DFT results

crystal; space group; case; method; result
In₄Al₄As₃Sb₅; #42; neutral As-on-Al antisite defect (As_Al) (next to 2 As and 2 Sb), relative to the pure elements, supercell of 32 atoms; PET-OMAD-S (machine-learned potential); formation energy 1.45 eV
TiMnTe₄ (titanium manganese telluride); #164; P-for-Te substitution (P_Te) (next to 3 Ti), 1/16 substitution; r2SCAN+rVV10; "lattice constant a 3.826 Å; lattice constant c 12.53 Å; mean distance from the doped site to its 3 nearest neighbours 2.409 Å; change in volume per atom -2.378 %"